Computed values

the reaction Ru(chd)* + O* → Ru(cyclo[CH2CHCHCHCHCH])* + OH* on Ru(10-15) (chd: 1,3-cyclohexadiene) was studied in r2SCAN+rVV10//rev-vdW-DF2 (remark: this method puts whole depositions too far uphill), where its ΔEr (each adsorbed species calculated separately) equals -0.02 eV.